With HSE06, we obtain for AgIn2PSe2 [I-4m2] a calculated smallest direct gap of 0.859 eV.
With r²SCAN, we obtain for Au substituting for Pt in Mg2PtPd [Cmmm] (1 in 8) a density of states within about 0.4 eV of the Fermi level of 0.254 states/eV per atom.